Computed values

r²SCAN run on CaLa8Ir4 (space group I4/m), (310) surface finished: work function Φ = 2.55 eV
r²SCAN run on LuMoO4 (space group C2/c) finished: calculated band gap = 0.18 eV
r²SCAN run on Er4OsBr4 (space group C2/c), (130) surface finished: specific surface energy = 0.19 J/m2
r²SCAN run on Zr8ON2 (space group C2/m) finished: heat of formation = -1.30 eV/atom
r²SCAN run on Ca2ScO3 (space group Immm) finished: degree of elongation of the equilibrium particle shape = 1.06, ECS flatness = 1.06, Wulff area ratio A_{hkl}/A_total for the dominant form = 28 %, weighted surface energy of the Wulff shape = 0.754 J/m2, formation energy at a particle size of 5 nm = -3.055 eV/atom, Wulff crystal sphericity = 0.90
r²SCAN run on Cd2SnSiN4 (space group Pmn21), (010) surface finished: specific surface energy = 1.15 J/m2
r²SCAN+U, without spin-orbit coupling, averaged at 300 K, over all directions run on Bi2NiO6 (space group P42/mnm) finished: ⟨mh*⟩ = 8.14 m0
r²SCAN run on Ag16Cd8Si7CS32 (space group Cm), (100) surface finished: specific surface energy = 0.23 J/m2
r²SCAN run on ScRh3Si2 (space group Imma) finished: total magnetic moment per atom = 0.00 μB/atom
r²SCAN+rVV10 run on Cu2ZnSiTeS3 (space group Cm), (221) surface (remark: from the mean of two faces 0.3 eV apart) finished: ionization potential (semilocal DFT) = 5.19 eV, electron affinity at the semilocal level = 3.90 eV
r²SCAN+rVV10 run on MgMoB4 (space group P6/mmm), (0001) surface finished: work function Φ = 4.04 eV
r²SCAN run on Cu3In3O8 (space group P21/c) finished: ρ = 6.50 g/cc, E_hull (compound itself excluded from the hull) = 32 meV per atom, atomization energy per atom = 4.26 eV/atom
r²SCAN run on Ag2InGaS4 (space group I-4) finished: ρ = 4.76 g/cc, E_hull (compound itself excluded from the hull) = 0 meV per atom, atomization energy per atom = 3.45 eV/atom
r²SCAN+rVV10 run on Ba4MgSi2N6 (space group Fddd) finished: bulk modulus = 85 GPa
r²SCAN run on PdHf14ZrO32 (space group P1) finished: ρ = 9.63 g/cc, E_hull (compound itself excluded from the hull) = 20 meV per atom, atomization energy per atom = 7.52 eV/atom
r²SCAN run on ε-iron monosilicide, (201) surface finished: specific surface energy = 2.13 J/m2